Calculated properties

orthorhombic SnCl₂F₂ [Cmce, no. 64] by HSE06 -> calculated energy band gap 3.73 eV
orthorhombic MgAl₂Ge₂O₈ [Cmce, no. 64] by DD-r²SCANH with spin-orbit coupling -> calculated energy band gap 6.73 eV
cubic Li₂PtH₆ (lithium platinum hydride) [Fm3̄m, no. 225] by r²SCAN+rVV10 -> calculated energy band gap 3.22 eV
monoclinic CaSnSiO₅ [C2/c, no. 15] by DD-r²SCANH with spin-orbit coupling -> calculated energy band gap 7.13 eV
monoclinic Ba₃SnSi₂O₉ [C2/c, no. 15] by HSE06 -> calculated energy band gap 4.80 eV
monoclinic KAsS₂ [Cc, no. 9] by HSE06 -> calculated energy band gap 3.00 eV
Cd(SeCN)2 [P21/c] by HSE06 -> calculated energy band gap 3.96 eV
cubic GeCl₄ [P4̄3m, no. 215] by HSE06 -> calculated energy band gap 4.84 eV
monoclinic GaBr₂O₄(ClO₂) [P2₁/m, no. 11] by r²SCAN -> calculated energy band gap 2.50 eV
rhombohedral KScO₂ (potassium scandium oxide) [R3̄m, no. 166] by r²SCAN -> calculated energy band gap 4.18 eV
orthorhombic Mg₂VN₃ (magnesium vanadium nitride) [Cmc2₁, no. 36] by HSE06 -> calculated energy band gap 3.06 eV
Ba2NbO2F4 [I4/mmm] by GGA-PBEsol -> calculated energy band gap 0.00 eV
rhombohedral Li₂RuSi₃ (lithium ruthenium silicide) [R3m, no. 160] by r²SCAN -> calculated energy band gap 0.00 eV
tetragonal AgScSe₂ (silver scandium selenide) [P4̄2₁m, no. 113] by r²SCAN -> calculated energy band gap 0.80 eV
KSr2Ca2Ta3S12 [I-42d] by HSE06 -> calculated energy band gap 3.35 eV
tetragonal KIn₄Cl₅ (potassium indium chloride) [I4̄, no. 82] by HSE06 -> calculated energy band gap 2.69 eV
tetragonal Ca₂RhH₆ (calcium rhodium hydride) [P4mm, no. 99] by r²SCAN -> calculated energy band gap 0.64 eV
cubic Li₂IrSi (lithium iridium silicide) [F4̄3m, no. 216] by HSE06 -> calculated energy band gap 0.00 eV
triclinic BaCdAs₂O₇ [P1̄, no. 2] by G0W0 with spin-orbit coupling -> calculated energy band gap 5.54 eV
Sr3SnS4 [Cmc21] by HSE06 -> calculated energy band gap 1.62 eV
Cs2Sr2BiAs [P4mm] by DD-RSH-CAM with spin-orbit coupling -> calculated energy band gap 1.55 eV
cubic CaIrInH₆ (calcium iridium indium hydride) [F4̄3m, no. 216] by r²SCAN -> calculated energy band gap 0.56 eV
RbTl2In2Br5 [P2] by HSE06 -> calculated energy band gap 2.57 eV
cubic CsCd₄As₃ (cesium cadmium arsenide) [P4̄3m, no. 215] by HSE06 -> calculated energy band gap 0.00 eV